DFT (PBEsol) gives the band of the O-H stretch of OH bonded to two Zn (one mode per cell) at the reacting site after the step O-H* + O-AlMe2* → (O)2AlMe* + CH4 (earlier: AlMe3 monomer binds at O-H and loses Me as CH4) on amorphous InGaZnO4 surface carrying 6.9 × 10¹⁴ OH/cm² (cell covering 1.2 square nanometres) (remark: not checked against measurements; one small patch, and a learned potential made the glass; another conformer than in r2SCAN+rVV10; the product may have lower forms; rough, from few k-points) an absolute IR intensity A per cell (E ∥ surface, both directions summed) of 97 km/mol.